LiAl3In2S4Se4 in No. 81 / MS2 (remark: doubtful: it includes the strain energy of another functional's geometry) / energy of mixing ΔE_mix (reference states: LiIn5S4Se4 and LiAl5S4Se4, both in space group P-42m): 2.329 meV per atom